Task: estimate the HISS result for gallium on the arsenic site near the Al2O3/In0.5Ga0.5As(110) interface (3.1 Å deep in In0.5Ga0.5As, measured from interface 1 (upper (110) face of In0.5Ga0.5As against Al2O3), 2 Ga + 2 In neighbours) (remark: one site in one model; a metastable level in HSE06; the same calculation in HSE06 missed its lab check).
Answer: Et − Ev (+2/+1), In0.5Ga0.5As 0.28 eV